HSE06 predicts that the point defect Ag_Al in AlN (charge -1, spin 1/2, about C3v symmetry, nucleus: N with 4 Al at 1.88 to 1.91 Å, 2.9 Å from the atom with the most spin, mean of 3 alike) has a nitrogen-14 hyperfine interaction tensor eigenvalue closest to zero of 1.38 MHz, a ¹⁴N HFC principal value Aii (second largest in magnitude) of 1.41 MHz, an A(¹⁴N) principal value (largest in magnitude) of 4.60 MHz and a core polarisation term of the ¹⁴N isotropic HFCC of -0.95 MHz.